According to PET-MAD-S 1.6 (machine-learned potential), Zn4TeO7 in F-43m has a bulk modulus of 140 GPa. At the MACE-MPA-0 (machine-learned potential) level, In3Na5O4 in Cmmm shows a bulk modulus of 38 GPa. At the MACE-MPA-0+D3(BJ) (machine-learned potential) level, Al4Se3S in P3m1 shows a bulk modulus of 40 GPa. At the DFT (r2SCAN) level, hexagonal-diamond Ge in P63/mmc shows a bulk modulus of 73 GPa. In the lab, Ge (Fd-3m) shows a bulk modulus of 77 GPa (298 K). At the DFT (r2SCAN) level, PtAu in P-6m2 shows a bulk modulus of 207 GPa. At the DFT-PBEsol level, Mg2YCAs in P4mm (remark: doubtful: it relaxed to a cell whose proportions differ from the given one's by over 8%) shows a bulk modulus of 79 GPa. According to MACE-MPA-0 (machine-learned potential), Sn3GeO8 in Cmmm has a bulk modulus of 182 GPa. According to MACE-MPA-0 (machine-learned potential), SiGeO2S2 in Cmmm has a bulk modulus of 92 GPa. According to GFN1-xTB (tight binding), PbSi4C5 in I-4m2 has a bulk modulus of 183 GPa. According to PET-OMat-S (machine-learned potential), AgNiSn2 in P-3m1 has a bulk modulus of 71 GPa. According to MACE-MPA-0+D3(BJ) (machine-learned potential), In2GaScAs4 in P3m1 has a bulk modulus of 57 GPa. At the MACE-MPA-0 (machine-learned potential) level, PtIrGeSi in Pmn21 shows a bulk modulus of 191 GPa.